First-principles data

## [ZrF₇]³⁻ trianion in the aqueous phase, capped octahedral, singlet
B3LYP-D4/C-PCM with 12 explicit outer waters results
mean distance from zirconium to the coordinated fluorine atoms: 2.091 Å
no. of H-bonds donated to outer H₂O: 0.00
number of hydrogen bonds donated to the solute by outer-shell water molecules: 11

## [ZrF(H₂O)₇]³⁺ complex in water, dodecahedral geometry, singlet state
B3LYP-D4/C-PCM with 12 explicit outer waters results
mean distance from zirconium to the coordinated fluorine atoms: 1.984 Å
mean Zr–O(H2O) bond length: 2.254 Å
no. of H-bonds donated to outer H₂O: 12
number of hydrogen bonds donated to the solute by outer-shell water molecules: 1

## aqueous species ZrF₂(H₂O)₆²⁺, dodecahedral geometry, singlet state
B3LYP-D4/C-PCM with 12 explicit outer waters results
mean distance from zirconium to the coordinated fluorine atoms: 2.016 Å
mean Zr–O(H2O) bond length: 2.270 Å
no. of H-bonds donated to outer H₂O: 10
number of hydrogen bonds donated to the solute by outer-shell water molecules: 2